{"compound": "rock-salt NaF", "space_group": "Fm-3m", "system": "under biaxial strain of +1.6% in the (001) plane", "method": "TASK", "direction-averaged hole mass mh (harmonic mean) [m_0]": 3.402}
{"compound": "FeS", "space_group": "P63/mmc", "system": "on the lattice of VS", "method": "DFT-r2SCAN", "average nearest-neighbor distance ⟨dNN⟩ [Å]": 2.379, "average distance from the Fe site to its 6 nearest neighbors [Å]": 2.379}